Simulation summary

Crystal, Symmetry, Functional, Remark, Mixing energy relative to AgAlS2 and AgGaS2 in the P3m1 structure [meV atom⁻¹]
Ag3Al2GaS6, P31m, WC, doubtful: it includes the strain energy of another functional's geometry, 1.364